rev-vdW-DF2 gives acac adlayer on mixed Al/Ni-terminated NiAl(110) (1.64 nm² cell, acac: acetylacetonate) (remark: not checked against measurements) an integral formation energy per adsorbate at 4.3 nm⁻² coverage, vs. CH4(g), H2O(g) and H2(g) of 4.57 eV.
HSE06 on r²SCAN+rVV10 geometries gives a vacuum-separated HfO2 (001) slab containing 8 cation planes and constructed from the nonpolar orthorhombic structure (space group Pbcn) (bare slab, Miller indices for a 4.9 × 5.7 × 5.2 Å cell) (remark: this method missed its lab check; the k-mesh can miss a band edge) an IP (bulk VBM, average of both sides) of 8.41 eV.
r²SCAN+SOC + Boltzmann transport with a constant mean free path predicts that YZnGe (P63/mmc) (r2SCAN structure) (remark: the same calculation in r2SCAN missed its lab check; the mean Hall coefficient's sign depends on the scattering that is assumed) has a weak-field ordinary Hall coefficient at 295 K with the magnetic field along the a axis of -7.01 ×10⁻¹⁰ m³/C, an initial slope dρ_H/dB of the ordinary Hall resistivity at 295 K for B ∥ c (negative if electron-like) of -4.04 ×10⁻¹⁰ m³/C and an orientationally averaged weak-field ordinary Hall coefficient at 295 K of -6.02 ×10⁻¹⁰ m³/C.
LAK + Landauer transport gives the asymmetric 40.5° grain boundary (5 -14 3)/(-5 -13 6) (Σ23) in bcc W (remark: the same calculation in r2SCAN missed its lab check) a specific resistance of 1.82 fΩ m², a mean probability of electron backscattering into the (5 -14 3) grain for incidence from that grain of 58.0 %, a mean probability of electron backscattering into the (-5 -13 6) grain for incidence from that grain of 56.9 % and a specific Landauer conductance (per unit area) of 0.3165 ×10¹⁵ S/m².
LAK gives N substituting for O in amorphous Al2O3 sandwiched between W(110) electrodes (1.4 Å from the outermost atomic plane of the electrode at interface 1, coordinated by 1 Al and 3 W, 8.8×10¹³ cm⁻²) (remark: one site in one model; unstable Bader basins) a number of electrons transferred from the defect to the electrode (Bader) of -0.31 and a nitrogen Bader charge of -1.82 e.
DFT (LDA) gives wurtzite AlN with 16.7% Mg and 16.7% Zr on the cation sublattice (0 GPa, one Al32Mg8Zr8N48 quasirandom supercell, lowest of the unconstrained ferroelectric switching paths found, 48 formula units) (remark: not checked against measurements) a transition-state energy for polarization switching, relative to the initial polar state of 58.9 meV per formula unit.
HSE06 on r²SCAN geometries gives an H atom (neighbours Zn at 1.72 Å (which has 3 O), In at 1.99 Å (5 O); nearest O at 2.83 and 2.83 Å) at an O vacancy holding one H (charge -1; as H on metal; the missing O was bonded to 2 In and 2 Zn; nearest metals Zn at 2.1 Å, In at 2.2 Å, In at 2.3 Å, Zn at 2.3 Å and Ga at 3.4 Å) in low-density a-InGaZnO4 (ρ = 5.24 g/cm³) (remark: such values missed their lab check, which had only other elements; a learned potential made the glass; it may ionize in a larger cell; metals trap two of the electrons, and in HSE06 such forms are almost never as stable as charge +1) a nuclear quadrupole coupling constant C_Q of ²H of 0.057 MHz and an EFG asymmetry parameter η of 0.15.
r²SCAN+rVV10 predicts that the etch step *IrCl2 + *Cl → IrCl3(g) (the Ir is an adatom, and takes Cl from the terrace) on Ir(111) with 3.9 Cl per nm² on its terrace (1.02 nm² cell) (remark: not checked against measurements; the open-shell product is less sure) has a ΔEr for forming the separated products of 4.54 eV and a desorption energy of the product molecule of 4.64 eV.
DLPNO-CCSD(T)/CBS//B3LYP-D4 plus ωB97M-V/SMD solvation predicts that the aqueous reaction H2O + Sc(OH)2(NHSc(OH)2(H2O))(H2O) → Sc(OH)2(NH2)(H2O) + Sc(OH)3(H2O) (undissociated molecules at 1 mol/L in pure water, no explicit solvent) (remark: checked against only a few measurements) has a reaction free energy at 25 °C of -46.0 kJ/mol.
transition-state theory on r²SCAN+rVV10 gives the reaction P-O + NH3 → P-NH2 + H-O of one molecule with one P-O bond in borophosphosilicate glass with a 3:2:14 molar ratio of boron to phosphorus to silicon (model composition Si28B6P4O75) (at one 1.58 Å bond picked for a low transition state and for a low product, with the attacked P bonded to 4 O, and the leaving O to 1 P and 1 Si at an angle of 122° to the bond) (remark: not checked against measurements; the glass is a bond-switching model; other bonds change too; no tunnelling or back reaction) a log10 per-bond rate (s⁻¹, equilibrated with 1 bar of gas, 400 °C) of -3.2 and a log10 per-bond rate (s⁻¹, equilibrated with 1 bar of gas, 900 °C) of 0.3.
r²SCAN+rVV10 gives the reaction H(g) + SiH3* → SiH2* + H2(g) (abstraction by a radical) at a surface C atom at a step's edge on otherwise H-covered 4H-SiC(0001) with bilayer steps (a neighbouring C bears H, 2.62 nm² cell) (remark: not checked against measurements) an E(separated products) − E(separated reactants) of -0.78 eV, a reaction energy from separated reactants to adsorbed products, before desorption of -0.80 eV and a desorption energy E_des (gaseous product) of 0.02 eV.
r²SCAN+rVV10 predicts that the reaction O-H* + SiH4 → O-SiH3* + H2 on SiOCH model surface of methylated a-SiO2 (2.8 Si-CH3/nm², 1.4 OH/nm²) (1.45 nm² surface unit cell) (remark: one patch of a glass that a learned potential made; the slab may have a lower form) has a d_Si-O (new bond, product state) of 1.64 Å.
ωB97M-V//ωB97X-D3(BJ) gives the electron-induced heterolysis Ru(CO)2(PF3) → Ru(CO)2⁺ + PF3⁻ in the gas phase (remark: not checked against measurements) a 0 K thermochemical limit for the reaction of 9.11 eV.
HSE06-D3(BJ)//r²SCAN+rVV10 predicts that the reaction Si2H6(g) → SiH3* + SiH3* (dissociative adsorption) at the two atoms of the upper terrace's last dimer (bare Si and bare Si) on otherwise H-covered Si(001)-2×1 with rebonded SB steps (4.73 nm² cell) (remark: not checked against measurements) has a ΔE_ads before reaction (negative if bound) of -0.51 eV and a ΔE_rxn from the separated reactants to the product of -2.71 eV.
PBEsol + dilute-defect thermodynamics with r²SCAN vibrations predicts that a vacant Zr site in Zr4Al3 (P6/mmm) (site of multiplicity 2 and symmetry -6m2) (remark: the same calculation in r2SCAN missed its lab check on diffusion in compounds) has a log10 ceq (per lattice site) at 400 °C, stoichiometric composition of -26.7, a base-10 logarithm of the equilibrium number of defects per lattice site at 400 °C in off-stoichiometric material with 0.2 at.% excess aluminum of -23.8 and a base-10 logarithm of the equilibrium number of defects per lattice site at 400 °C in off-stoichiometric material with 0.2 at.% excess zirconium of -29.7.
DFT (r2SCAN) gives an O atom (bonded to 3 Hf at 2.04 to 2.12 Å; 4.3 Å into the monoclinic HfO2(010) from the electrode's outer plane) in a stack of monoclinic HfO2(010) between W(110) electrodes (remark: one small model of the interface) a Bader partial charge q of oxygen (ground state) of -1.33 e and an increase in electron population on the core-hole atom from states within about 1 eV of the Fermi energy of 0.00.
HSE06 (relaxed in HSE06) predicts that a substitutional fluorine impurity (F_O) in amorphous In-Ga-Zn-O of composition In:Ga:Zn = 3:1:1 (threefold O site in the pristine host, with Ga at 1.83 Å and In at 2.07 and 2.20 Å) (remark: a learned potential made the glass; not checked against measurements; one site in one model) has a ΔE_rxn of O vacancy filling (½F2 reference, charge 0 → +1, EF = EC, negative when favored) of -3.87 eV and a ΔE_rxn of O vacancy filling (½F2 reference, charge +2 → +1, EF = EC, negative when favored) of -4.05 eV.
r²SCAN+rVV10 gives a free-standing (100) film of 5 cation layers cut from polar orthorhombic (Pca21) Hf0.5Zr0.5O2 (polar axis c, Hf and Zr in alternate planes, bare) (remark: not checked against measurements) an average bond length of 2-fold coordinated O at the positive polar surface of 2.02 Å, an average Bader charge of 2-fold coordinated O on the positive polar surface of -1.27 e, an average bond length of 3-fold coordinated O at the positive polar surface of 2.09 Å, an average Bader charge of 3-fold coordinated O on the positive polar surface of -1.31 e, an average bond length of 4-fold coordinated O at the positive polar surface of 2.24 Å and an average Bader charge of 4-fold coordinated O on the positive polar surface of -1.34 e.
r²SCAN+rVV10//rev-vdW-DF2 predicts that the dissociation of MoO2(NH2)* into MoO2* and NH2* on Mo/N-terminated β-Mo2N(001) (remark: this method puts whole depositions too far uphill) has an energy of reaction with all species adsorbed separately of -0.05 eV.
r²SCAN+rVV10//rev-vdW-DF2 predicts that the reaction AlCpCl* → AlCl* + (Cp)* on Al-terminated Al3Ta(110) (remark: this method puts whole depositions too far uphill) has an energy of reaction with all species adsorbed separately of 0.64 eV.
DFT (r2SCAN) gives a Zn atom (bonded to 5 O; 3.56 Å from the defect) at an O vacancy (charge +2; the missing O was bonded to 1 In, 2 Ga and 1 Zn; nearest metals Ga at 1.9 Å, Ga at 2.2 Å, Zn at 2.3 Å, In at 2.7 Å and Ga at 3.0 Å) in a-In–Ga–Zn–O with cation ratio In:Ga:Zn = 2:3:1 (remark: such values missed their lab check; a learned potential made the glass) a ⁶⁷Zn C_Q of 25.2 MHz and an EFG asymmetry parameter η of 0.35.
RPBE predicts that O at the Cu(111)/N-terminated wurtzite AlN(000-1) coincidence interface (one solute per 0.72 nm² of interface, lattice-matched at 13:9 surface cells with a 13.9° twist, mismatch strain of -2.2% and -2.2% taken up by AlN) (remark: not checked against measurements; an idealized interface, with no sites tried inside the AlN; a lower, rearranged form isn't counted) has a ΔE_seg for the lowest-energy segregation site, bulk Cu interstitial reference (negative = attractive) of -0.87 eV.
transition-state theory on optB88-vdW//r²SCAN+rVV10 predicts that the reaction [C6H5N]H* + Hf(OtBu)4 → [C6H5N]Hf(OtBu)3* + tBuOH (Hf(OtBu)4 = tetrakis(tert-butoxo)hafnium) at a full inhibitor layer of aniline (bound by aniline → C6H6N* + ½ H2; 1.9 per nm²) on clean ruthenium (0001) surface (1.57 nm² surface unit cell, gas-phase pressure of 10 Pa) (remark: not checked against measurements; with estimated vibrations) has a log10 of the net rate per site in s⁻¹ at 150 °C, ignoring competing reactions of 1.2, a log10 of the net rate per site in s⁻¹ at 250 °C, ignoring competing reactions of 0.6 and a log10 of the net rate per site in s⁻¹ at 350 °C, ignoring competing reactions of -0.1.
harmonic transition-state theory on optB88-vdW//rev-vdW-DF2 predicts that Al(C2H5)2F* dissociation into Al(C2H5)F* and C2H5* on the Al/Ir-terminated IrAl(110) surface (remark: the same calculation in rev-vdW-DF2 missed its lab check on barriers) has a log10(k1/s⁻¹), forward step, T = 200 °C of 11.4, a log10(k1/s⁻¹), forward step, T = 300 °C of 11.7, a log10(k1/s⁻¹), forward step, T = 400 °C of 11.9, a log10 of the reverse rate constant in s⁻¹ at 300 °C, per site at unit coverages of 7.9 and a log10 of the reaction probability per incident gas molecule at 300 °C of 0.0.
PW6B95-D3(BJ)//ωB97X-D3(BJ) gives the gas-phase protolysis Rh(cod)Cp + HCOOH → Rh(HCOO)(cod) + CpH (cod: 1,5-cyclooctadiene) (remark: the same calculation in ωB97M-V missed its lab check on transition metals' reaction enthalpies) a ΔrH(298 K) of 69.6 kJ/mol.
ωB97X-D3(BJ) gives gaseous ZnBrI (name: bromoiodozinc) a harmonic vibrational frequency of mode 1 of 4 (ascending order) of 74 cm⁻¹, a harmonic vibrational frequency of mode 2 of 4 (ascending order) of 75 cm⁻¹, a harmonic vibrational frequency of mode 3 of 4 (ascending order) of 192 cm⁻¹ and a harmonic vibrational frequency of mode 4 of 4 (ascending order) of 389 cm⁻¹.
r²SCAN+rVV10 predicts that the reaction [C6H6N]* + Ru(dmbd)(CO)3 → [C6H6N]Ru(dmbd)(CO)2* + CO (Ru(dmbd)(CO)3 = tricarbonyl(2,3-dimethylbutadiene)ruthenium) at a full inhibitor layer of aniline (bound by aniline → C6H6N* + ½ H2; 4.5 per nm²), less one molecule per cell, on clean (100)-oriented TiN surface (1.78 nm² surface unit cell) (remark: an unconfirmed saddle) has a Bader atomic charge of the N atom taking part in the reaction, at the transition state of -1.22 e, a Bader atomic charge of the Ru atom taking part in the reaction, at the transition state of 0.99 e and a Bader atomic charge of the C atom taking part in the reaction, at the transition state of 1.11 e.
DFT-PBEsol gives a single Ru adatom on the Mo(110) surface whose outermost layer is one-quarter Co (remark: the added element's arrangement is assumed) an exchange-reaction energy with a surface atom of 0.464 eV.
PBE0-D3(BJ)/SMD//B3LYP-D4 gives In–N bond cleavage by aqueous HF in [In(OH)3–NH2]⁻ (a cluster model of InN in alkaline solution) (3 additional explicit water molecules, 1 M etchant, pathway in which the metal first binds the incoming group) (remark: this method missed its lab check; the change with temperature is unreliable; the metal has fewer neighbors than in many solids, so may react far more easily than its film; the metal may hold too few waters; ωB97M-V's barriers on metals are below measured ones) a decadic logarithm of the Eyring–Polanyi rate per bond in s⁻¹ at 80 °C with etchant at 1 mol dm⁻³ of 7.7.
DFT (LDA) predicts that wurtzite GaN with 4.17% Zn and 4.17% Ti on the cation sublattice (zero external stress, random alloy modelled by one Ga44Zn2Ti2N48 SQS, no domain walls) (remark: not checked against measurements) has a C11 of 353 GPa, a C12 of 140 GPa, a C13 of 106 GPa, a C33 of 388 GPa and a C44 of 91 GPa.
transition-state theory on r²SCAN+rVV10 predicts that the reaction O-H* + Ru(EtCp)2 → O-Ru(EtCp)* + EtCpH (Ru(EtCp)2 = bis(ethylcyclopentadienyl)ruthenium) at a full inhibitor layer of butylphosphonic acid (bound by BuPO3H2 + OH* → PC4H10O3* + H2O; 4.5 per nm²), less one molecule per cell, on hydroxylated m-ZrO2(-111) with 4.5 bridging OH/nm² (1.33 nm² surface unit cell, gas-phase pressure of 10 Pa) (remark: not checked against measurements; from a constrained structure, not a true saddle; the final products' energy is unknown; the reference layer relaxed to a lower form; with estimated vibrations) has a log10 of the net rate per site in s⁻¹ at 150 °C, ignoring competing reactions of -54.8, a log10 of the net rate per site in s⁻¹ at 250 °C, ignoring competing reactions of -44.7 and a log10 of the net rate per site in s⁻¹ at 350 °C, ignoring competing reactions of -37.8.
harmonic transition-state theory on RPBE//rev-vdW-DF2 predicts that the reaction Mo(C6H6)2* → Mo(cyclo[CCHCHCHCHCH])(C6H6)* + H* on Si-terminated tetragonal MoSi2(112) (remark: the barrier may be too low, as DFT didn't follow the whole path; no saddle, as the path falls straight to the products) has a log10 of the reverse rate constant in s⁻¹ at 300 °C, per site at unit coverages of -7.8 and a log10 of the reaction probability per incident gas molecule at 300 °C of -9.2.